Computed values

SnHf4C2Se (P-6m2) by TPSS -> density of states within about 0.2 eV of the Fermi level 0.323 states/eV per atom
L12 TaIr3 (Pm-3m), at 6 GPa by DFT (LDA) (remark: without LO-TO splitting) -> top optical phonon 188 cm⁻¹